DFT results

Within DFT (PBEsol), WTiSi2 (Imm2) (+0.5% uniaxial strain along [001]) is found to have a DOS within ~0.2 eV of EF of 0.368 states/eV per atom, an avg. Fermi velocity vF of 5.124 10⁵ m/s, a strain energy of 0.163 meV per atom and a uniaxial stress σ (positive in tension) of 0.865 GPa. Al4IrNiRh2 (#25) was studied in r2SCAN meta-GGA, where its DOS within ~0.2 eV of EF equals 0.386 states/eV per atom. Within PW91, B2 FeCo (Pm-3m) is found to have a DOS within ~0.2 eV of EF of 0.718 states/eV per atom, an avg. Fermi velocity vF of 3.869 10⁵ m/s, a spin polarization near the Fermi level of -55.90 % and a highest spin magnetic moment among all atomic sites of 2.775 Bohr magnetons. When FeCo (Pm-3m) is measured, the ordered moment is 2.8 μB (for Fe, ordered alloy, approximate, neutron diffraction and magnetization). Within r2SCAN meta-GGA, GePbCSn (P3m1) is found to have a DOS within ~0.2 eV of EF of 0.241 states/eV per atom. NbTi3 (#44) (-3% biaxial strain in the (100) plane, other dimensions held) was studied in DFT (PBE), where its DOS within ~0.2 eV of EF equals 1.209 states/eV per atom, its avg. Fermi velocity vF equals 2.876 10⁵ m/s, its strain energy equals 34.06 meV per atom and its mean in-plane stress σ∥ (positive = tensile) equals -10.20 GPa. C3GePb4 (#115) was studied in DFT (PBE) (remark: doubtful), where its DOS within ~0.2 eV of EF equals 0.175 states/eV per atom. Within WC, AsCuTe2 (#166) is found to have a DOS within ~0.2 eV of EF of 0.383 states/eV per atom. Within r²SCAN+rVV10, HfMoSi (F-43m) (on the lattice of HfCoSi) (remark: doubtful) is found to have a DOS within ~0.2 eV of EF of 0.394 states/eV per atom.